Simulation summary

Q: What does r²SCAN give for ZnMg2 (Fddd, no. 70) (slab: large) (remark: +0.74 eV and +0.66 eV on other faces)?
A: The adsorption energy of H less that of N by r2SCAN is 0.35 eV.